DFT results

Formula; Symmetry; System; Functional; Remark; Result
Ir2Rh(0001); No. 164; 6.6 Å thin film; GGA-PBEsol; -; computed electronic band gap 0.0 eV
Zr3Nb2CN4; Cm; Hf substituting for Nb (next to 3 C and 3 N), 1 in 6; r²SCAN; -; electronic DOS in a window of about ±0.4 eV centered on the Fermi energy 0.340 states/eV per atom
Ga4Al4NP7; No. 8; neutral point defect O(i), 32 atoms per supercell, pure elements as reference; GGA-PBEsol; -; formation energy -2.2 eV
In2SnSiO6; No. 157; -; HLE16; -; "extinction coefficient at 193 nm 0.553; mean long-wavelength refractive index 1.844; Δn (ne − no) 0.147"
21R-SiC; No. 160; point defect S(C) (site 6 of 7), S doping level: 4.76%; SOGGA11; doubtful; "net magnetic moment of the simulation cell (spin only) 0.234 μB; max. atomic spin moment ms 0.007 μB"
Ac2FeN3; No. 71; point defect Ti(Fe), 1 out of 6; GGA-PBEsol; doubtful: the moment doesn't fit the electron count, so bands are partly filled on this k-mesh; "net magnetic moment of the simulation cell (spin only) 3.482 μB; max. atomic spin moment ms 2.112 μB"
GdBiS3; Cm; -; GGA-PBEsol; -; magnetic moment 1.4 Bohr magnetons per atom
TaNbCN; P3m1; -; GGA-PBEsol; -; "stiffness matrix element C13 129.3 GPa; stiffness matrix element C33 830.2 GPa; stiffness matrix element C44 160.2 GPa; Hill-averaged Poisson ratio 0.248; vL (polycrystal) 7.152 km/s; transverse wave speed cT in a polycrystalline solid 4.138 km/s"